First-principles data

PtCl₂(CO)₂ + SiH₂Cl₂ → PtHCl(CO)₂ + SiHCl₃ (gas-phase ligand exchange) / ωB97X-D3(BJ) / length of the reacting Pt–Cl bond in the first reactant 2.28 angstrom / MBO of the reacting Pt–Cl bond in reactant 1 0.81 / Pt Hirshfeld charge (first reactant) 0.33 e / Si–H bond length (reacting bond, second reactant) 1.47 angstrom / MBO of the reacting Si–H bond in reactant 2 0.94 / charge on the silicon centre in the second reactant by Hirshfeld partitioning 0.35 e
complex formed between PtCl₂(CO)₂ and CH₃ prior to the gas-phase abstraction yielding PtCl(CO)₂ and CH₃Cl, doublet / ωB97X-D3(BJ) / scissile Pt–Cl bond distance 2.30 angstrom / Mayer bond order of the Pt–Cl bond broken in the reaction 0.80 / C-Cl bond distance (bond that forms during the reaction) 3.02 angstrom / C-Cl Mayer bond order (bond formed by the reaction) 0.04